Computed values

Yb₄ScAlSi₄ in P4/m, No. 83 was studied in DFT-r2SCAN, where its bulk modulus equals 70 GPa.
Pd6Sn2Ge in P-62m (no spin) was studied in DFT-r2SCAN, where its bulk modulus equals 151 GPa.
Within r2SCAN+rVV10, Tl2HgBr4 in Fd-3m is found to have a bulk modulus of 23 GPa.
UMoB₄ in Cmmm, No. 65 was studied in DFT-r2SCAN, where its bulk modulus equals 231 GPa.
Within DFT-r2SCAN, LiCaSn in P-6m2, No. 187 is found to have a bulk modulus of 35 GPa.
Within r2SCAN+U, FeAlO₃ in R-3, No. 148 is found to have a bulk modulus of 233 GPa.
Within DFT-r2SCAN, Li₂AuBi in F-43m, No. 216 is found to have a bulk modulus of 53 GPa.
Hf₅Ga₄Pb in Pmmn, No. 59 was studied in DFT-r2SCAN, where its bulk modulus equals 119 GPa.
ZrRe₄Si₂ in Cmmm, No. 65 was studied in DFT-r2SCAN, where its bulk modulus equals 242 GPa.
MgAuCd in P-62m, No. 189 was studied in DFT-r2SCAN, where its bulk modulus equals 76 GPa.
EuAcBe₂Si₂ in P6₃/mmc, No. 194 was studied in DFT-r2SCAN, where its bulk modulus equals 69 GPa.
Within DFT-r2SCAN, W₂AlSi₃ in P4mm, No. 99 is found to have a bulk modulus of 217 GPa.
Ti₂Cd₄O in P-3m1, No. 164 was studied in DFT-r2SCAN, where its bulk modulus equals 69 GPa.
Within r2SCAN+rVV10, alpha-rubidium telluride is found to have a bulk modulus of 13 GPa.
Within DFT-PBE, MoPt in Pmma, No. 51 is found to have a bulk modulus of 276 GPa.
Within DFT-r2SCAN, KPt₂Se₃ in R-3m, No. 166 is found to have a bulk modulus of 31 GPa.
AlReTcO₆ in P4₂nm, No. 102 was studied in DFT-r2SCAN, where its bulk modulus equals 265 GPa.
RbZrS₂ in P6₃/mmc, No. 194 was studied in DFT-r2SCAN, where its bulk modulus equals 59 GPa.
Within r2SCAN+rVV10, KRe₂N₅ in P31m, No. 157 (nonmagnetic calculation) is found to have a bulk modulus of 20 GPa.
ScRhAl in Pnma was studied in DFT-r2SCAN, where its bulk modulus equals 129 GPa.
When CuBr (F-43m) is measured, the bulk modulus is 38.7 GPa. Within r2SCAN+rVV10, copper(I) bromide-IV in P4/nmm, No. 129 is found to have a bulk modulus of 25 GPa.
Within DFT-r2SCAN, Zr₃Be₄Si₂ in P-62m, No. 189 is found to have a bulk modulus of 137 GPa.
Cs₂TlBiCl₆ in Fm-3m, No. 225 was studied in r2SCAN+rVV10, where its bulk modulus equals 21 GPa.
Within r2SCAN+rVV10, NaLaBe₄N₄ in I4/mcm, No. 140 is found to have a bulk modulus of 97 GPa.